Ba2InGaO5 (Imma)
functional: DFT (r2SCAN)
largest principal value of the r2SCAN BTE lattice thermal conductivity tensor at 300 K: 2.43 W/(m K)

Cd2Zn2TeSe3 (C2)
functional: r²SCAN+rVV10
largest principal value of the r2SCAN BTE lattice thermal conductivity tensor at 300 K: 4.95 W/(m K)

GeS (Cmcm)
functional: r²SCAN+D4
largest principal value of the r2SCAN BTE lattice thermal conductivity tensor at 300 K: 14.54 W/(m K)
relative increase in κ_ph at T = 300 K with all elements monoisotopic (r²SCAN including dispersion forces): 4.25 %

CdGaSbTe (Pca2_1), temperature: 300
functional: r²SCAN+rVV10
largest principal value of the r2SCAN BTE lattice thermal conductivity tensor at 300 K: 4.60 W/(m K)
average lattice thermal conductivity κ_L at 300 K without isotope scattering (Boltzmann transport equation, r2SCAN): 4.24 W/(m K)
relative weight of four-phonon processes in the scattering of heat-conducting phonons at 300 K (r2SCAN Boltzmann transport): 17.0 %
phonon mean-free-path at a normalised accumulated thermal conductivity of 0.5 at 300 K (Peierls–Boltzmann equation, r²SCAN): 148.0 nm
lattice thermal conductivity κ_a at 300 K from r2SCAN BTE calculations: 3.99 W/(m K)
lattice thermal conductivity along the b axis at 300 K (BTE, r2SCAN): 3.99 W/(m K)

CsTbCdSe3 (Cmcm)
functional: DFT (r2SCAN)
largest principal value of the r2SCAN BTE lattice thermal conductivity tensor at 300 K: 1.64 W/(m K)
r2SCAN gain in phonon thermal conductivity at 300 K with all elements monoisotopic: 1.28 %

Sc3InS6 (I4_1/amd), temperature: 300
functional: DFT (r2SCAN)
largest principal value of the r2SCAN BTE lattice thermal conductivity tensor at 300 K: 6.46 W/(m K)
average lattice thermal conductivity κ_L at 300 K without isotope scattering (Boltzmann transport equation, r2SCAN): 6.27 W/(m K)
relative weight of four-phonon processes in the scattering of heat-conducting phonons at 300 K (r2SCAN Boltzmann transport): 5.1 %
phonon mean-free-path at a normalised accumulated thermal conductivity of 0.5 at 300 K (Peierls–Boltzmann equation, r²SCAN): 125.8 nm
lattice thermal conductivity κ_a at 300 K from r2SCAN BTE calculations: 6.46 W/(m K)
lattice thermal conductivity along the b axis at 300 K (BTE, r2SCAN): 6.46 W/(m K)

Ba3W2O9 (R-3c)
functional: DFT (r2SCAN)
largest principal value of the r2SCAN BTE lattice thermal conductivity tensor at 300 K: 1.67 W/(m K)

Sr3Al2O6 (I4/mmm)
functional: DFT (r2SCAN)
largest principal value of the r2SCAN BTE lattice thermal conductivity tensor at 300 K: 10.23 W/(m K)